## V_Ga near the interface of pseudomorphic Al0.5Ga0.5N on GaN(0001), 6.0 Å into the Al0.5Ga0.5N from interface 2, the N face, (000-1), of GaN against Al0.5Ga0.5N, at a site bonded to 4 N
TASK results
remark: one site in one model; the defect moves or rebonds away from this site; not converged with the cell's size; the same calculation in HSE06 missed its lab check
spacing of the (q/q−1) and (q+1/q) charge transition levels, U_eff = ε(q/q−1) − ε(q+1/q), at q = +3: 0.98 eV

## interstitial-type O defect near the boundary of non-crystalline HfO2 on non-crystalline In2O3, 5.0 Å into the amorphous In2O3 from interface 2, bonded to 2 In + 1 O at charge +2, bonded to 3 In at charge -2
HISS results
remark: one site in one model; includes a wider rearrangement of the stack; the defect moves or rebonds away from this site; not converged with the cell's size; its depth differs with its charge; the same calculation in HSE06 missed its lab check
spacing of the (q/q−1) and (q+1/q) charge transition levels, U_eff = ε(q/q−1) − ε(q+1/q), at q = +1: -1.31 eV
spacing of the (q/q−1) and (q+1/q) charge transition levels, U_eff = ε(q/q−1) − ε(q+1/q), at q = 0: 2.02 eV

## vacant Si site near the boundary between Si2N2O and a Si(001) substrate, 5.2 Å into the Si from interface 1, at a site bonded to 4 Si
TASK results
remark: one site in one model; a nearby site is lower; a lower state of another sort isn't counted; the same calculation in HSE06 missed its lab check
spacing of the (q/q−1) and (q+1/q) charge transition levels, U_eff = ε(q/q−1) − ε(q+1/q), at q = +1: -0.03 eV
spacing of the (q/q−1) and (q+1/q) charge transition levels, U_eff = ε(q/q−1) − ε(q+1/q), at q = 0: 1.36 eV
spacing of the (q/q−1) and (q+1/q) charge transition levels, U_eff = ε(q/q−1) − ε(q+1/q), at q = -1: 0.12 eV

## V_Ga near the interface of pseudomorphic Al0.25Ga0.75N on GaN(0001), 4.2 Å into the Al0.25Ga0.75N from interface 1, the Ga face, (0001), of GaN against Al0.25Ga0.75N, at a site bonded to 4 N
HISS results
remark: one site in one model; a broken-symmetry spin state; the same calculation in HSE06 missed its lab check
spacing of the (q/q−1) and (q+1/q) charge transition levels, U_eff = ε(q/q−1) − ε(q+1/q), at q = 0: 0.25 eV

## substitutional Si on the C site near the interface of SiO2 on the polar faces of 4H-SiC, model 3, 0.7 Å into the 4H-SiC from interface 1, the Si face, (0001), of 4H-SiC against SiO2, at a site bonded to 4 Si
TASK results
remark: one site in one model; the same calculation in HSE06 missed its lab check
spacing of the (q/q−1) and (q+1/q) charge transition levels, U_eff = ε(q/q−1) − ε(q+1/q), at q = +1: 0.52 eV

## O vacancy near the interface of amorphous Al2O3 on single-layer WSe2, 4.8 Å into the amorphous Al2O3 from interface 1, at a site bonded to 3 Al
HISS results
remark: one site in one model; includes a wider rearrangement of the stack; a lower structure may be missing; the same calculation in HSE06 missed its lab check
spacing of the (q/q−1) and (q+1/q) charge transition levels, U_eff = ε(q/q−1) − ε(q+1/q), at q = +1: -1.33 eV

## interstitial H near the interface of Al2SiO5 on GaN(0001), 2.3 Å into the amorphous Al2SiO5 from interface 2, the N face, (000-1), of GaN against Al2SiO5, bonded to 2 O at charge +1, bonded to 1 Al at charge -1
HSE06 results
remark: one site in one model; the H stays a proton, with its electrons on the stack's own atoms; this method missed its lab check
spacing of the (q/q−1) and (q+1/q) charge transition levels, U_eff = ε(q/q−1) − ε(q+1/q), at q = 0: -3.15 eV

## N on O's site in amorphous Ga-Zn oxide (Ga:Zn = 5:1), mean over sites
HSE06 results
remark: a learned potential made the glass; not checked against measurements, and a related check on crystals missed; a single hole may be bound too weakly
defect correlation energy U_eff: 0.02 eV

## O_i in a-In-Ga-Zn-O (In:Ga:Zn = 5:1:6), at a site where it rests at charge 0 as a peroxide ion, with O bonded to Ga at 1.88 Å, In at 2.37 Å, and O bonded to Zn at 2.01 Å, Zn at 2.12 Å, In at 2.36 Å
HISS results
remark: a learned potential made the glass; not checked against measurements, and a related check on crystals missed; a single hole may be bound too weakly; one site in one model; includes a lasting rearrangement of the glass
defect correlation energy U_eff: 0.07 eV

## interstitial-type H defect near the boundary of non-crystalline ZrO2 on non-crystalline Al2O3, 1.4 Å into the amorphous Al2O3 from interface 2, bonded to 1 O at charge +1, bonded to 1 Zr at charge -1
HISS results
remark: one site in one model; includes a wider rearrangement of the stack; the H stays a proton, with its electrons on the stack's own atoms; its depth differs with its charge; the same calculation in HSE06 missed its lab check
spacing of the (q/q−1) and (q+1/q) charge transition levels, U_eff = ε(q/q−1) − ε(q+1/q), at q = 0: -1.63 eV

## O interstitial at SiO2/polar Al0.25Ga0.75N interfaces, 0.3 Å into the amorphous SiO2 from interface 2, the N face, (000-1), of Al0.25Ga0.75N against SiO2, bonded to 1 Ga + 1 O + 1 Si at charge +2, bonded to 1 Ga + 1 Si at charge -2
HSE06 results
remark: one site in one model; the defect moves or rebonds away from this site; not converged with the cell's size; an unsure charge correction; its depth differs with its charge; this method missed its lab check
spacing of the (q/q−1) and (q+1/q) charge transition levels, U_eff = ε(q/q−1) − ε(q+1/q), at q = -1: -2.13 eV

## oxygen interstitial defect in a-In-Ga-O, In/Ga = 1/5, at a site where it rests at charge 0 as a peroxide ion, with O bonded to Ga at 1.87 Å, Ga at 2.12 Å, and O bonded to Ga at 1.89 Å
HISS results
remark: a learned potential made the glass; not checked against measurements, and a related check on crystals missed; a single hole may be bound too weakly; one site in one model; includes a lasting rearrangement of the glass
defect correlation energy U_eff: -0.70 eV

## interstitial-type F defect near the boundary of non-crystalline Al2O3 on non-crystalline InGaZn4O7, 3.7 Å into the amorphous Al2O3 from interface 1, bonded to 1 Al at charge +1, bonded to 2 Al at charge -1
HISS results
remark: one site in one model; includes a wider rearrangement of the stack; involves a charge at which the stack's own anions bond to each other; the defect moves or rebonds away from this site; its depth differs with its charge; the same calculation in HSE06 missed its lab check
spacing of the (q/q−1) and (q+1/q) charge transition levels, U_eff = ε(q/q−1) − ε(q+1/q), at q = 0: -0.83 eV

## H interstitial near the amorphous SiO2/monolayer MoS2 interface, 0.4 Å into the monolayer MoS2 from interface 1, bonded to 1 O at charge +1, bonded to 1 S at charge -1
r²SCAN+rVV10 results
remark: one site in one model; its depth differs with its charge; the same calculation in HSE06 missed its lab check
spacing of the (q/q−1) and (q+1/q) charge transition levels, U_eff = ε(q/q−1) − ε(q+1/q), at q = 0: 0.27 eV

## interstitial H near the interface of pseudomorphic Al0.25Ga0.75As on GaAs(001), 5.7 Å into the GaAs from interface 1, bonded to 1 As + 1 Ga at charge +1, bonded to 1 Ga at charge -1
HISS results
remark: one site in one model; its depth differs with its charge; the same calculation in HSE06 missed its lab check
spacing of the (q/q−1) and (q+1/q) charge transition levels, U_eff = ε(q/q−1) − ε(q+1/q), at q = 0: -0.81 eV

## interstitial H near the interface of h-BN on monolayer WSe2, 0.5 Å into the monolayer WSe2 from interface 2, bonded to 1 N at charge +1, bonded to 1 B at charge -1
r²SCAN+rVV10 results
remark: one site in one model; includes a wider rearrangement of the stack; not converged with the cell's size; the same calculation in HSE06 missed its lab check
spacing of the (q/q−1) and (q+1/q) charge transition levels, U_eff = ε(q/q−1) − ε(q+1/q), at q = 0: -0.52 eV